Calculated properties

When cubic N1 Sc3 Zr1 (Pm-3m) is calculated with r²SCAN, the maximum local moment m_max is 1.26 Bohr magnetons, the saturation magnetisation μ_0M_s is 0.00 T, the magnitude of the spin polarization at the Fermi level is 0.00 % and the magnetic energy difference ΔE = E_other − E_FM (lowest-energy other order) is -16 meV per magnetic atom.

We ran HSE06 on beta-calcium tetrahydroborate (P4_2/m) and found that its calculated minimum direct band gap is 6.76 eV.

When rhombohedral As2 Ge1 Hf1 (R-3m) is calculated with r²SCAN+rVV10, the E_form is -0.45 eV per atom.

We ran r²SCAN on the (10-11) facet of trigonal sodium nickel dioxide (NaNiO2) (P3_121) (remark: may be polar) and found that its surface energy is 0.88 J m-2.

We ran r²SCAN on LaCr2B3 (P-3m1) and found that its mean atomic volume is 14.2 Å³ per atom.

We ran r²SCAN on cubic Bi1 N1 Ti3 (Pm-3m) and found that its calculated VBM–CBM gap is 0.00 eV.

We ran r²SCAN on the (112) tetragonal Li1 O8 Rb3 surface (I4/mmm) and found that its ionization potential is 4.22 eV.

When the (210) cubic As1 In4 Sb3 surface (P-43m) is calculated with r²SCAN+rVV10, the surface energy is 0.70 J m-2.